Calculated properties

Calculations on an interstitial magnesium atom (Mg$_\text{i}$) in diamond (C) (1×10²⁰ cm⁻³ of defects in the -2 charge state, neglecting phonon-carrier scattering) with PBEsol (partly with r2SCAN force constants) + T-matrix and Boltzmann transport (remark: the same calculation in r2SCAN missed its lab check on dopants that give free carriers; from a small supercell, whose images affect the defect strongly) yield an average phonon-defect scattering rate at 4 THz due to force-constant changes only of 1.7 ns⁻¹, an average phonon-defect scattering rate at 6 THz due to force-constant changes only of 10 ns⁻¹, an average phonon-defect scattering rate at 8 THz due to force-constant changes only of 45 ns⁻¹, an average phonon-defect scattering rate at 12 THz due to force-constant changes only of 270 ns⁻¹, an average phonon-defect scattering rate at 16 THz due to force-constant changes only of 270 ns⁻¹ and an average phonon-defect scattering rate at 24 THz due to force-constant changes only of 200 ns⁻¹.
Calculations on an interstitial nickel atom (Ni$_\text{i}$) in ZnO (1 × 10^20 defects per cm^3, each with charge +2 and 2 unpaired electrons, no phonon scattering by free carriers) with HSE06 (partly with r2SCAN force constants) + T-matrix and Boltzmann transport (remark: the same calculation in r2SCAN missed its lab check on dopants that give free carriers; the defect's scattering is probably a little low; leaves out scattering by the defect's spin or reorientation) yield an average phonon-defect scattering rate at 1.5 THz due to force-constant changes only of 2.9 ns⁻¹, an average phonon-defect scattering rate at 2 THz due to force-constant changes only of 23 ns⁻¹, an average phonon-defect scattering rate at 3 THz due to force-constant changes only of 76 ns⁻¹ and an average phonon-defect scattering rate at 4 THz due to force-constant changes only of 98 ns⁻¹.
Calculations on a titanium dopant on a zinc site (TiZn) in GaInZnO$_{4}$ [R3m] (ordered host, 1×10²⁰ defects per cm³ in charge state +2, excluding free-carrier scattering) with PBEsol (partly with r2SCAN force constants) + T-matrix and Boltzmann transport (remark: the same calculation in r2SCAN missed its lab check on dopants that give free carriers; the defect's scattering is probably a little low; the real, disordered material conducts heat much less well) yield an average phonon-defect scattering rate at 0.5 THz due to force-constant changes only of 0.013 ns⁻¹, an average phonon-defect scattering rate at 1 THz due to force-constant changes only of 0.30 ns⁻¹ and an average phonon-defect scattering rate at 1.5 THz due to force-constant changes only of 2.5 ns⁻¹.
Calculations on a boron dopant on an oxygen site (BO) in cubic In$_{2}$O$_{3}$ (q = +5, B relaxed off-site to a vacancy–interstitial-like geometry, no electron–phonon scattering, defect density 1e20 cm⁻³) with r2SCAN + T-matrix and Boltzmann transport (remark: this method missed its lab check on dopants that give free carriers; the defect's scattering is probably a little low) yield an average phonon-defect scattering rate at 0.5 THz due to force-constant changes only of 0.36 ns⁻¹, an average phonon-defect scattering rate at 1 THz due to force-constant changes only of 6.0 ns⁻¹, an average phonon-defect scattering rate at 1.5 THz due to force-constant changes only of 34 ns⁻¹, an average phonon-defect scattering rate at 2 THz due to force-constant changes only of 130 ns⁻¹, an average phonon-defect scattering rate at 3 THz due to force-constant changes only of 200 ns⁻¹ and an average phonon-defect scattering rate at 4 THz due to force-constant changes only of 180 ns⁻¹.
Calculations on a tin dopant on an arsenic site (SnAs) in InAs (1 × 10^20 defects per cm^3, each with charge +1 and 2 unpaired electrons, no phonon scattering by free carriers) with PBEsol (partly with r2SCAN force constants) + T-matrix and Boltzmann transport (remark: the same calculation in r2SCAN missed its lab check on dopants that give free carriers; the defect's scattering is probably a little low; leaves out scattering by the defect's spin or reorientation; rough, as its electronic state depends on the k-points; the host's gap nearly or wholly closes in this functional) yield an average phonon-defect scattering rate at 0.5 THz due to force-constant changes only of 0.33 ns⁻¹, an average phonon-defect scattering rate at 1 THz due to force-constant changes only of 21 ns⁻¹, an average phonon-defect scattering rate at 1.5 THz due to force-constant changes only of 71 ns⁻¹ and an average phonon-defect scattering rate at 2 THz due to force-constant changes only of 69 ns⁻¹.
With HSE06 (partly with r2SCAN force constants) + T-matrix and Boltzmann transport, we obtain for an interstitial ruthenium atom (Ru$_\text{i}$) in AlN (1×10²⁰ cm⁻³ of defects in the +2 charge state, neglecting phonon-carrier scattering) (remark: the same calculation in r2SCAN missed its lab check on dopants that give free carriers; the defect's scattering is probably a little low) an average phonon-defect scattering rate at 2 THz due to force-constant changes only of 0.34 ns⁻¹, an average phonon-defect scattering rate at 3 THz due to force-constant changes only of 1.7 ns⁻¹, an average phonon-defect scattering rate at 4 THz due to force-constant changes only of 5.6 ns⁻¹, an average phonon-defect scattering rate at 6 THz due to force-constant changes only of 140 ns⁻¹, an average phonon-defect scattering rate at 8 THz due to force-constant changes only of 140 ns⁻¹ and an average phonon-defect scattering rate at 12 THz due to force-constant changes only of 180 ns⁻¹.
With PBEsol (partly with r2SCAN force constants) + T-matrix and Boltzmann transport, we obtain for an interstitial boron atom (B$_\text{i}$) in GaN (1×10²⁰ cm⁻³ of defects in the +1 charge state, neglecting phonon-carrier scattering) (remark: the same calculation in r2SCAN missed its lab check on dopants that give free carriers; the defect's scattering is probably a little low) an average phonon-defect scattering rate at 1 THz due to force-constant changes only of 0.14 ns⁻¹, an average phonon-defect scattering rate at 1.5 THz due to force-constant changes only of 0.79 ns⁻¹, an average phonon-defect scattering rate at 2 THz due to force-constant changes only of 3.2 ns⁻¹, an average phonon-defect scattering rate at 3 THz due to force-constant changes only of 42 ns⁻¹, an average phonon-defect scattering rate at 4 THz due to force-constant changes only of 100 ns⁻¹ and an average phonon-defect scattering rate at 6 THz due to force-constant changes only of 47 ns⁻¹.
Calculations on a cobalt dopant on a gallium site (CoGa) in GaSb (1 × 10^20 defects per cm^3, each with charge -1 and 3 unpaired electrons, no phonon scattering by free carriers) with PBEsol (partly with r2SCAN force constants) + T-matrix and Boltzmann transport (remark: the same calculation in r2SCAN missed its lab check on dopants that give free carriers; the defect's scattering is probably a little low; leaves out scattering by the defect's spin or reorientation; the host's gap nearly or wholly closes in this functional) yield an average phonon-defect scattering rate at 0.5 THz due to force-constant changes only of 0.048 ns⁻¹, an average phonon-defect scattering rate at 1 THz due to force-constant changes only of 1.2 ns⁻¹, an average phonon-defect scattering rate at 1.5 THz due to force-constant changes only of 15 ns⁻¹, an average phonon-defect scattering rate at 2 THz due to force-constant changes only of 17 ns⁻¹ and an average phonon-defect scattering rate at 3 THz due to force-constant changes only of 2.2 ns⁻¹.
Calculations on Cl on As's site in cubic BAs [F-43m] (charge +2, no free-carrier scattering, 1e20 defects/cm³) with r2SCAN + T-matrix and Boltzmann transport (remark: this method missed its lab check on dopants that give free carriers; rough, as an atom is too loosely held to be harmonic) yield an average phonon-defect scattering rate at 1.5 THz due to force-constant changes only of 27 ns⁻¹, an average phonon-defect scattering rate at 2 THz due to force-constant changes only of 410 ns⁻¹, an average phonon-defect scattering rate at 3 THz due to force-constant changes only of 21 ns⁻¹, an average phonon-defect scattering rate at 4 THz due to force-constant changes only of 36 ns⁻¹, an average phonon-defect scattering rate at 6 THz due to force-constant changes only of 59 ns⁻¹ and an average phonon-defect scattering rate at 8 THz due to force-constant changes only of 69 ns⁻¹.
With r2SCAN + T-matrix and Boltzmann transport, we obtain for an interstitial oxygen atom (O$_\text{i}$) in InN (defect charge +1, spin moment 1 μ$_{B}$, 1×10²⁰ defects per cm³, phonon-electron scattering not included) (remark: this method missed its lab check on dopants that give free carriers; the defect's scattering is probably a little low; leaves out scattering by the defect's spin or reorientation; rough, as an atom is too loosely held to be harmonic) an average phonon-defect scattering rate at 0.5 THz due to force-constant changes only of 0.019 ns⁻¹, an average phonon-defect scattering rate at 1 THz due to force-constant changes only of 0.45 ns⁻¹, an average phonon-defect scattering rate at 1.5 THz due to force-constant changes only of 4.8 ns⁻¹, an average phonon-defect scattering rate at 2 THz due to force-constant changes only of 45 ns⁻¹, an average phonon-defect scattering rate at 3 THz due to force-constant changes only of 54 ns⁻¹ and an average phonon-defect scattering rate at 4 THz due to force-constant changes only of 36 ns⁻¹.
With r2SCAN + T-matrix and Boltzmann transport, we obtain for a manganese dopant on a gallium site (MnGa) in monoclinic Ga$_{2}$O$_{3}$ (Ga octahedral site, q=+1, 3 unpaired spins, no phonon scattering by free carriers, 1E20 cm-3) (remark: this method missed its lab check on dopants that give free carriers; the defect's scattering is probably a little low; leaves out scattering by the defect's spin or reorientation; the longest shear waves are probably too slow) an average phonon-defect scattering rate at 1 THz due to force-constant changes only of 0.062 ns⁻¹.